[GGA-PBEsol] Ta2AuAl (#123): lowest zone-center optical phonon frequency (negative if imaginary) = 91.49 cm⁻¹
[MS1] Ir3Ga2Al (#123), (110) surface, 8.5 Å thick: WF = 5.11 eV
[GGA-PBEsol] CoB (#62): Debye temperature from elastic wave velocities = 780.1 K [lab value: Debye temperature 696 K (calorimetric, low-temperature specific heat)]
[r²SCAN] AuInSb (F-43m), (110) surface, 7.1 Å film: WF = 4.54 eV